Relaxed structures from a DFT study of Nb on Si's site at the Si core of the 30° Shockley partial in SiC (F-43m)

They can include metastable forms and reference structures, such as a clean host or a free molecule. Learned potentials proposed many of the starting structures, and made any amorphous part.

The defect in the perfect supercell (C288NbSi287, net moment 1 μB), relaxed in r2SCAN:
576
Lattice="16.0065 -15.0911 0 16.0065 15.0911 0 0 0 12.3218" pbc="T T T"
C 16.007 -13.204 0.001
Si 17.786 -12.576 0.001
C 12.449 -10.687 0.001
C 17.783 -10.69 0
Si 14.228 -10.059 0
Si 19.56 -10.064 0
C 8.892 -8.173 0
C 14.227 -8.174 0
C 19.558 -8.176 0
Si 21.333 -7.55 0.002
Si 10.67 -7.544 0
Si 16.004 -7.546 0
C 10.671 -5.659 0
C 16.003 -5.66 0
C 21.317 -5.66 0.008
Si 7.115 -5.03 0
Si 12.448 -5.031 0
Si 17.779 -5.031 0
Si 23.083 -5.03 0.027
C 7.115 -3.144 0
C 12.449 -3.145 0
C 17.783 -3.144 0
C 23.115 -3.141 0.003
C 28.461 -3.141 0.003
Si 3.56 -2.515 0.001
Si 8.893 -2.517 0
Si 14.227 -2.517 0
Si 19.558 -2.514 0.001
Si 24.878 -2.475 0.032
C 3.558 -0.629 0.001
C 8.893 -0.63 0
C 14.228 -0.631 0
C 19.562 -0.628 0
C 24.891 -0.602 0.012
C 30.238 -0.626 0.002
Si 0.005 0.002 0.001
Si 5.337 -0.002 0.001
Si 10.672 -0.004 0
Si 16.006 -0.001 0
Si 21.338 0.004 0.002
Si 26.679 0.013 0.005
C 5.335 1.885 0
C 10.672 1.883 0
C 16.007 1.885 0
C 21.341 1.888 0.001
C 26.677 1.893 0.002
Si 7.114 2.51 0
Si 12.451 2.508 0
Si 17.785 2.515 0
Si 23.118 2.522 0.002
Si 28.458 2.521 0.001
C 7.112 4.397 0
C 12.452 4.395 0.001
C 17.786 4.401 0
C 23.12 4.405 0.001
Si 8.891 5.017 0.002
Si 14.231 5.026 0.001
Si 19.564 5.031 0
Si 24.898 5.034 0.001
C 8.891 6.909 0.003
C 14.231 6.915 0.001
C 19.565 6.917 0.001
Si 10.679 7.504 0.018
Si 16.012 7.544 0.001
Si 21.343 7.547 0.001
C 16.013 9.431 0.002
C 21.344 9.433 0
Si 12.493 10.063 0.018
Si 17.792 10.061 0.001
C 17.788 11.947 0.001
Si 14.24 12.581 0.003
C 10.731 9.383 0.108
Si 15.118 -12.575 1.541
C 15.116 -10.69 1.541
C 20.452 -10.69 1.54
Si 11.56 -10.058 1.541
Si 16.894 -10.061 1.54
C 11.559 -8.173 1.541
C 16.893 -8.175 1.54
C 22.229 -8.175 1.539
Si 8.004 -7.544 1.541
Si 13.337 -7.545 1.54
Si 18.669 -7.547 1.541
C 8.004 -5.659 1.54
C 13.337 -5.66 1.54
C 18.664 -5.66 1.543
C 24.005 -5.661 1.545
Si 9.782 -5.03 1.54
Si 15.114 -5.031 1.54
Si 20.436 -5.029 1.548
C 4.448 -3.144 1.541
C 9.782 -3.145 1.54
C 15.116 -3.145 1.54
C 20.447 -3.143 1.542
C 25.787 -3.141 1.544
Si 6.227 -2.516 1.541
Si 11.56 -2.517 1.54
Si 16.893 -2.516 1.54
Si 22.221 -2.509 1.547
Si 27.57 -2.511 1.546
C 0.892 -0.628 1.542
C 6.226 -0.629 1.54
C 11.561 -0.631 1.54
C 16.895 -0.629 1.54
C 22.228 -0.625 1.543
C 27.566 -0.627 1.541
Si 2.671 0 1.541
Si 8.004 -0.003 1.54
Si 13.339 -0.004 1.54
Si 18.672 0.001 1.541
Si 29.348 0.003 1.542
C 2.668 1.886 1.54
C 8.004 1.884 1.54
C 13.34 1.883 1.54
C 18.674 1.887 1.54
C 24.006 1.897 1.544
C 29.345 1.887 1.541
Si 4.447 2.514 1.54
Si 9.783 2.509 1.541
Si 15.118 2.512 1.54
Si 20.451 2.517 1.541
Si 25.787 2.521 1.543
C 9.784 4.396 1.542
C 15.119 4.4 1.54
C 20.453 4.403 1.541
C 25.788 4.405 1.541
Si 6.223 5.027 1.54
Si 11.567 5.013 1.546
Si 16.898 5.029 1.54
Si 22.231 5.034 1.541
C 16.898 6.916 1.541
C 22.232 6.918 1.541
Si 8 7.54 1.544
Si 13.349 7.538 1.544
Si 18.678 7.546 1.541
C 18.678 9.432 1.541
Si 15.136 10.061 1.547
Si 20.457 10.061 1.541
C 15.123 11.947 1.543
Si 16.902 12.577 1.542
Si 25.78 -5.03 1.578
Si 24.002 0.017 1.55
C 11.572 6.897 1.552
C 13.361 9.429 1.554
C 16.007 -13.205 3.081
Si 17.785 -12.576 3.081
C 12.448 -10.689 3.081
C 17.784 -10.69 3.08
Si 14.227 -10.06 3.081
Si 19.562 -10.062 3.08
C 8.892 -8.173 3.081
C 14.226 -8.175 3.081
C 19.561 -8.175 3.08
Si 10.67 -7.545 3.081
Si 16.003 -7.546 3.081
Si 21.338 -7.547 3.081
C 10.67 -5.659 3.08
C 16.002 -5.66 3.081
C 21.336 -5.659 3.081
Si 7.116 -5.03 3.081
Si 12.448 -5.031 3.08
Si 17.777 -5.031 3.082
Si 23.111 -5.029 3.087
C 7.115 -3.144 3.081
C 12.449 -3.145 3.08
C 17.781 -3.144 3.081
C 23.117 -3.142 3.082
C 28.458 -3.144 3.082
Si 3.561 -2.514 3.081
Si 8.893 -2.516 3.08
Si 14.227 -2.517 3.08
Si 19.557 -2.513 3.082
Si 24.893 -2.508 3.087
C 3.559 -0.628 3.081
C 8.893 -0.63 3.08
C 14.228 -0.632 3.08
C 19.56 -0.627 3.081
C 24.896 -0.624 3.083
C 30.235 -0.629 3.081
Si 0.002 0.001 3.081
Si 5.337 -0.001 3.081
Si 10.672 -0.004 3.081
Si 16.006 -0.001 3.08
Si 21.337 0.004 3.083
Si 26.676 0.004 3.083
C 5.336 1.886 3.08
C 10.673 1.883 3.081
C 16.007 1.885 3.08
C 21.34 1.889 3.082
C 26.677 1.888 3.081
Si 7.115 2.513 3.08
Si 12.452 2.507 3.082
Si 17.785 2.515 3.08
Si 23.117 2.523 3.083
Si 28.456 2.517 3.081
C 7.115 4.401 3.08
C 12.454 4.393 3.084
C 17.786 4.401 3.08
C 23.119 4.406 3.082
Si 8.893 5.026 3.081
Si 14.232 5.025 3.082
Si 19.564 5.032 3.081
Si 24.898 5.034 3.082
C 8.894 6.916 3.081
C 14.234 6.913 3.083
C 19.566 6.917 3.081
Si 10.674 7.539 3.084
Si 16.013 7.544 3.082
Si 21.343 7.547 3.081
C 10.676 9.43 3.095
C 16.017 9.431 3.084
C 21.345 9.433 3.081
Si 12.457 10.061 3.086
Si 17.794 10.061 3.083
C 17.789 11.947 3.082
Si 14.232 12.577 3.082
Si 15.117 -12.575 4.621
C 15.116 -10.69 4.621
C 20.453 -10.69 4.62
Si 11.559 -10.059 4.621
Si 16.895 -10.061 4.621
C 11.559 -8.174 4.621
C 16.894 -8.175 4.62
C 22.231 -8.175 4.62
Si 8.003 -7.544 4.621
Si 13.337 -7.546 4.621
Si 18.671 -7.546 4.62
C 8.004 -5.658 4.621
C 13.336 -5.66 4.62
C 18.669 -5.659 4.62
C 24.008 -5.659 4.621
Si 9.782 -5.03 4.621
Si 15.113 -5.031 4.62
Si 20.445 -5.029 4.62
Si 25.786 -5.028 4.619
C 4.449 -3.144 4.621
C 9.782 -3.145 4.621
C 15.115 -3.145 4.62
C 20.449 -3.143 4.621
C 25.787 -3.142 4.622
Si 6.227 -2.515 4.621
Si 11.56 -2.517 4.62
Si 16.892 -2.515 4.62
Si 22.224 -2.511 4.621
Si 27.567 -2.513 4.621
C 0.89 -0.629 4.621
C 6.226 -0.629 4.621
C 11.561 -0.631 4.62
C 16.894 -0.629 4.621
C 22.228 -0.626 4.621
C 27.566 -0.628 4.622
Si 2.67 0 4.621
Si 8.005 -0.002 4.621
Si 13.34 -0.005 4.62
Si 18.671 0.002 4.621
Si 24.005 0.006 4.622
Si 29.346 0.002 4.622
C 2.668 1.886 4.621
C 8.004 1.886 4.62
C 13.342 1.88 4.62
C 18.673 1.887 4.621
C 24.008 1.89 4.622
C 29.345 1.887 4.621
Si 4.447 2.514 4.621
Si 9.783 2.511 4.62
Si 15.119 2.511 4.621
Si 20.45 2.518 4.621
Si 25.787 2.518 4.622
C 9.784 4.399 4.62
C 15.121 4.398 4.62
C 20.452 4.403 4.621
C 25.787 4.403 4.621
Si 6.224 5.029 4.62
Si 11.564 5.022 4.62
Si 16.899 5.029 4.621
Si 22.23 5.035 4.621
C 11.566 6.912 4.62
C 16.901 6.915 4.621
C 22.231 6.919 4.621
Si 8.002 7.544 4.62
Si 13.345 7.541 4.62
Si 18.679 7.545 4.621
C 13.346 9.429 4.621
C 18.681 9.432 4.621
Si 15.127 10.06 4.621
Si 20.458 10.062 4.621
C 15.12 11.946 4.622
Si 16.9 12.577 4.621
C 10.676 9.428 6.143
C 16.007 -13.205 6.161
Si 17.785 -12.576 6.161
C 12.448 -10.689 6.161
C 17.784 -10.69 6.161
Si 14.227 -10.06 6.161
Si 19.562 -10.062 6.16
C 8.892 -8.173 6.161
C 14.226 -8.175 6.161
C 19.561 -8.175 6.16
Si 10.67 -7.545 6.161
Si 16.003 -7.546 6.16
Si 21.338 -7.546 6.159
C 10.67 -5.659 6.161
C 16.002 -5.66 6.16
C 21.336 -5.659 6.159
Si 7.116 -5.03 6.161
Si 12.448 -5.031 6.161
Si 17.777 -5.03 6.159
Si 23.111 -5.029 6.155
C 7.115 -3.144 6.161
C 12.449 -3.145 6.161
C 17.781 -3.144 6.16
C 23.117 -3.142 6.16
C 28.458 -3.145 6.161
Si 3.561 -2.514 6.161
Si 8.893 -2.516 6.161
Si 14.227 -2.517 6.161
Si 19.557 -2.513 6.159
Si 24.893 -2.508 6.155
C 3.559 -0.628 6.161
C 8.893 -0.63 6.161
C 14.228 -0.631 6.161
C 19.56 -0.628 6.161
C 24.896 -0.624 6.161
C 30.235 -0.629 6.162
Si 0.002 0.001 6.161
Si 5.337 -0.001 6.161
Si 10.672 -0.004 6.16
Si 16.005 -0.001 6.161
Si 21.336 0.004 6.16
Si 26.676 0.004 6.161
C 5.336 1.886 6.161
C 10.673 1.883 6.16
C 16.007 1.885 6.161
C 21.34 1.889 6.161
C 26.676 1.888 6.162
Si 7.114 2.513 6.16
Si 12.452 2.507 6.159
Si 17.785 2.515 6.162
Si 23.117 2.522 6.16
Si 28.456 2.517 6.161
C 7.114 4.401 6.16
C 12.455 4.392 6.157
C 17.786 4.401 6.162
C 23.119 4.406 6.161
Si 8.893 5.026 6.16
Si 14.233 5.025 6.16
Si 19.564 5.031 6.162
Si 24.898 5.034 6.161
C 8.894 6.915 6.16
C 14.234 6.913 6.159
C 19.565 6.917 6.162
Si 10.674 7.537 6.154
Si 16.014 7.544 6.16
Si 21.343 7.548 6.162
C 16.017 9.431 6.158
C 21.345 9.433 6.162
Si 12.458 10.06 6.155
Si 17.794 10.061 6.16
C 17.789 11.947 6.161
Si 14.232 12.577 6.161
Si 15.118 -12.575 7.701
C 15.116 -10.69 7.701
C 20.452 -10.69 7.701
Si 11.56 -10.058 7.701
Si 16.894 -10.061 7.701
C 11.559 -8.174 7.701
C 16.892 -8.175 7.7
C 22.23 -8.175 7.7
Si 8.004 -7.544 7.702
Si 13.337 -7.545 7.701
Si 18.668 -7.546 7.699
C 8.004 -5.659 7.702
C 13.337 -5.66 7.701
C 18.664 -5.66 7.697
C 24.006 -5.66 7.698
Si 9.782 -5.031 7.701
Si 15.114 -5.031 7.7
Si 20.436 -5.029 7.692
Si 25.78 -5.028 7.655
C 4.448 -3.144 7.702
C 9.782 -3.145 7.701
C 15.116 -3.145 7.701
C 20.447 -3.143 7.699
C 25.788 -3.141 7.699
Si 6.227 -2.516 7.701
Si 11.56 -2.517 7.701
Si 16.893 -2.516 7.701
Si 22.221 -2.509 7.695
Si 27.57 -2.51 7.698
C 0.891 -0.628 7.701
C 6.226 -0.63 7.701
C 11.561 -0.631 7.701
C 16.895 -0.629 7.701
C 22.228 -0.625 7.7
C 27.566 -0.627 7.702
Si 2.671 0 7.701
Si 8.004 -0.003 7.701
Si 13.339 -0.004 7.701
Si 18.672 0.001 7.701
Si 24.001 0.016 7.693
Si 29.348 0.003 7.701
C 2.668 1.886 7.701
C 8.004 1.884 7.7
C 13.34 1.883 7.701
C 18.674 1.887 7.702
C 24.006 1.896 7.699
C 29.345 1.887 7.702
Si 4.447 2.514 7.701
Si 9.783 2.508 7.7
Si 15.118 2.512 7.701
Si 20.451 2.517 7.702
Si 25.787 2.521 7.7
C 9.784 4.396 7.699
C 15.119 4.399 7.701
C 20.453 4.403 7.702
C 25.787 4.405 7.701
Si 6.223 5.027 7.7
Si 11.567 5.011 7.694
Si 16.898 5.029 7.702
Si 22.231 5.034 7.702
C 11.572 6.894 7.686
C 16.898 6.916 7.702
C 22.232 6.918 7.702
Si 7.999 7.54 7.697
Si 13.35 7.537 7.696
Si 18.678 7.546 7.702
C 13.363 9.428 7.687
C 18.678 9.432 7.702
Si 15.137 10.061 7.695
Si 20.457 10.061 7.702
C 15.122 11.947 7.701
Si 16.902 12.577 7.701
C 10.745 9.375 9.119
C 16.007 -13.204 9.242
Si 17.785 -12.576 9.241
C 12.449 -10.687 9.242
C 17.783 -10.69 9.241
Si 14.228 -10.059 9.241
Si 19.56 -10.063 9.241
C 8.892 -8.173 9.242
C 14.226 -8.174 9.241
C 19.557 -8.176 9.24
Si 21.332 -7.552 9.237
Si 10.67 -7.544 9.242
Si 16.004 -7.546 9.241
C 10.671 -5.659 9.242
C 16.003 -5.66 9.241
C 21.317 -5.661 9.232
Si 7.115 -5.03 9.242
Si 12.448 -5.031 9.241
Si 17.778 -5.031 9.24
Si 23.08 -5.027 9.216
C 7.115 -3.144 9.242
C 12.449 -3.145 9.241
C 17.783 -3.144 9.241
C 23.115 -3.141 9.239
C 28.461 -3.142 9.241
Si 3.561 -2.515 9.242
Si 8.893 -2.517 9.241
Si 14.227 -2.517 9.241
Si 19.558 -2.514 9.241
Si 24.877 -2.475 9.212
C 3.558 -0.629 9.242
C 8.893 -0.63 9.241
C 14.228 -0.631 9.241
C 19.562 -0.628 9.242
C 24.892 -0.603 9.232
C 30.238 -0.626 9.242
Si 0.005 0.002 9.242
Si 5.337 -0.002 9.241
Si 10.672 -0.004 9.241
Si 16.006 -0.001 9.242
Si 21.338 0.003 9.241
Si 26.679 0.013 9.239
C 5.335 1.885 9.241
C 10.672 1.883 9.241
C 16.007 1.885 9.242
C 21.341 1.888 9.242
C 26.677 1.893 9.241
Si 7.114 2.51 9.241
Si 12.451 2.508 9.241
Si 17.785 2.515 9.242
Si 23.118 2.522 9.241
Si 28.457 2.521 9.241
C 7.113 4.397 9.241
C 12.452 4.396 9.24
C 17.786 4.401 9.242
C 23.12 4.405 9.242
Si 8.891 5.017 9.239
Si 14.231 5.026 9.241
Si 19.564 5.031 9.242
Si 24.898 5.034 9.242
C 8.892 6.911 9.24
C 14.231 6.915 9.241
C 19.565 6.917 9.242
Si 10.684 7.495 9.222
Si 16.012 7.544 9.242
Si 21.343 7.547 9.242
C 16.013 9.431 9.241
C 21.344 9.433 9.242
Si 12.501 10.063 9.223
Si 17.792 10.061 9.242
C 17.788 11.947 9.242
Si 14.24 12.581 9.24
Si 15.121 -12.571 10.782
C 15.117 -10.687 10.782
C 20.447 -10.696 10.781
Si 11.56 -10.058 10.782
Si 16.895 -10.06 10.782
C 11.56 -8.173 10.782
C 16.893 -8.175 10.781
C 22.214 -8.192 10.78
Si 8.004 -7.544 10.782
Si 13.338 -7.545 10.782
Si 18.669 -7.547 10.781
C 8.004 -5.659 10.782
C 13.337 -5.66 10.781
C 18.667 -5.66 10.781
C 23.882 -5.707 10.787
Si 9.782 -5.031 10.782
Si 15.114 -5.031 10.781
Si 20.439 -5.029 10.782
Nb 25.8 -5.011 10.759
C 4.448 -3.144 10.782
C 9.782 -3.145 10.782
C 15.116 -3.145 10.781
C 20.45 -3.144 10.781
C 25.786 -2.988 10.786
Si 6.227 -2.516 10.782
Si 11.56 -2.517 10.781
Si 16.893 -2.516 10.781
Si 22.223 -2.51 10.783
Si 27.604 -2.476 10.784
C 0.891 -0.629 10.782
C 6.225 -0.63 10.782
C 11.561 -0.631 10.781
C 16.895 -0.629 10.782
C 22.23 -0.626 10.782
C 27.578 -0.604 10.783
Si 2.67 -0.001 10.782
Si 8.004 -0.003 10.782
Si 13.339 -0.004 10.781
Si 18.672 0.001 10.782
Si 24.003 0.013 10.783
Si 29.358 0.014 10.783
C 2.667 1.885 10.782
C 8.004 1.884 10.781
C 13.34 1.883 10.781
C 18.674 1.886 10.782
C 24.008 1.894 10.782
C 29.349 1.895 10.782
Si 4.444 2.51 10.782
Si 9.783 2.508 10.781
Si 15.118 2.512 10.782
Si 20.451 2.517 10.782
Si 25.788 2.522 10.782
C 9.783 4.397 10.782
C 15.119 4.4 10.782
C 20.453 4.403 10.782
C 25.788 4.405 10.782
Si 6.216 5.015 10.781
Si 11.564 5.016 10.782
Si 16.898 5.029 10.782
Si 22.231 5.033 10.782
C 11.563 6.909 10.782
C 16.898 6.916 10.782
C 22.232 6.918 10.782
Si 7.982 7.505 10.785
Si 13.346 7.539 10.782
Si 18.677 7.545 10.782
C 13.347 9.431 10.782
C 18.678 9.432 10.782
Si 15.132 10.061 10.783
Si 20.456 10.061 10.782
C 15.121 11.948 10.783
Si 16.902 12.577 10.783
